Simulation summary

According to r2SCAN+rVV10, an isolated slab with 8 metal-atom layers built from bulk P42/nmc HfO₂ in the (100) orientation (planes indexed using lattice constants 3.6, 3.6, 5.2 Å, after adsorption of 5 H₂O on each face of the 37 Å² cell) (remark: not checked against measurements; it may have no barrier to the lower form; only metastable) has a surface stress along the cell's 5.16 Å edge (positive if tensile) of 1.22 N/m, a surface stress perpendicular to the cell's 5.16 Å edge (positive if tensile) of 3.53 N/m and a magnitude of the shear surface stress along the cell's 5.16 Å edge of 0.13 N/m.